{"compound": "single Mo atom adsorbed at an A-type, square-microfaceted step of Ru(0001)", "method": "PBEsol", "distance to the nearest Ru atom (at the step's foot) [Å]": 2.41, "Bader charge (at the step's foot) [e]": 0.54, "magnitude of its Hirshfeld spin moment (at the step's foot) [μB]": 0.00}
{"compound": "a single W adatom on one layer of pseudomorphic Ru on Rh(111)", "method": "PBEsol", "remark": "the added element's arrangement is assumed", "distance to the nearest Ru atom (at its lowest site) [Å]": 2.32, "height above the clean surface's outermost atom (at its lowest site) [Å]": 1.69, "Bader charge (at its lowest site) [e]": 0.53, "magnitude of its Hirshfeld spin moment (at its lowest site) [μB]": 0.00, "energy in the hcp hollow less that in the fcc hollow [eV]": -0.348}